Simulation summary

| Crystal | System | Method | Remark | Initial-state O 1s binding-energy shift (relative to its element's mean in the defect-free film) [eV] | Initial-state O 1s binding-energy shift (relative to the same atom without the defect) [eV] |
|---|---|---|---|---|---|
| underdense amorphous InGaZnO4 of density 5.24 g/cm³ | O atom (bonded to 2 In and 1 Ga; 3.92 Å from the defect) at interstitial H (charge -1; as H on metal; nearest metals In at 1.8 Å, Zn at 2.7 Å, Zn at 2.7 Å, Ga at 2.9 Å and Ga at 3.3 Å) | DFT (r2SCAN) | not checked against measurements; a learned potential made the glass; usually not the lowest form at this charge; without the cell's charged background, about 0.2 eV higher per unit of positive charge; with the core hole its sign may differ | -0.25 | -0.35 |